Simulation summary

Crystal	Symmetry	Case	Method	Remark	Result
bixbyite yttrium oxide	-	(Al(Y) + O(i)) complex, charge +1, spin 1/2, on the Y site with 6 O at a mean 2.28 Å, about C1 symmetry, nucleus: O with 1 O at 1.44 Å and 3 Y at 2.24 to 2.37 Å, 3.42 Å from the atom with the most spin	hybrid DFT (HSE06)	this charge is never the stable one	¹⁷O Fermi contact term -2.45 MHz; ¹⁷O anisotropic HFCC A_aniso (A∥ = A_iso + 2A_aniso) -7.10 MHz; ¹⁷O C_Q -18.0 MHz; η_Q 0.08; integrated spin magnetization in the atom's Voronoi volume 0.030 electrons; p contribution to the site's PAW-sphere spin magnetisation 0.025 electrons
hexagonal lanthanum oxide	P-3m1	Sn(La), charge -2, spin 1/2, about C1 symmetry, nucleus: O with 5 La at 2.39 to 2.88 Å, 3.38 Å from the atom with the most spin	PBEsol on HSE06 geometries	this charge is never the stable one	¹⁷O Fermi contact term -6.56 MHz; ¹⁷O anisotropic HFCC A_aniso (A∥ = A_iso + 2A_aniso) -2.35 MHz; ¹⁷O C_Q 1.32 MHz; integrated spin magnetization in the atom's Voronoi volume 0.022 electrons